Calculated properties

## WMoTe4, sheet, +1.6% biaxial strain in its plane
r2SCAN results
remark: doubtful: the k-points may have missed a band edge, or a crossing of bands
electron affinity: 4.05 eV

## SnSe, sheet, +1% biaxial strain in its plane
revPBE results
electron affinity: 3.31 eV

## ZrTiSnSe6, isolated sheet
HSE06 results
electron affinity: 5.23 eV

## InGaSeTe, sheet, +1.2% biaxial strain in its plane
PBE0@PBE results
remark: doubtful
electron affinity: 3.93 eV

## ordered In0.5Ga0.5Se, isolated sheet, +0.8% in-plane uniaxial strain perpendicular to the shortest lattice vector
LDA results
remark: doubtful
electron affinity: 4.85 eV

## BiSbTe3, isolated sheet
PBE+rVV10L results
electron affinity: 4.48 eV

## ZnSnO2, isolated sheet
PBE results
remark: doubtful
electron affinity: 2.10 eV

## HfSnS2Se2, isolated sheet, -2% in-plane uniaxial strain perpendicular to the shortest lattice vector
r2SCAN results
remark: doubtful
electron affinity: 6.15 eV

## ordered SnS0.5Se0.5, isolated sheet, with the lattice vectors of Ge2SSe
HSE06@PBE results
remark: doubtful
electron affinity: 3.02 eV

## ordered Sn0.5Ge0.5O2, isolated sheet
PBEsol results
electron affinity: 5.48 eV

## Sb2Te3, sheet
HSE06 results
electron affinity: 4.15 eV

## ordered W0.5Mo0.5S2, isolated sheet, +0.8% uniaxial strain along the shortest lattice vector
HSE06@PBE results
electron affinity: 3.65 eV

## NbReS4, isolated sheet, +4.8% in-plane biaxial strain
r2SCAN results
electron affinity: 5.17 eV

## Y2Te2S, isolated sheet, with the lattice vectors of Bi2Te2S
r2SCAN results
electron affinity: 4.95 eV

## BiSb3S6, isolated sheet, +1.6% in-plane biaxial strain
LDA results
electron affinity: 5.52 eV

## GaSbBr6, isolated sheet, +6% in-plane biaxial strain
PBE results
electron affinity: 4.71 eV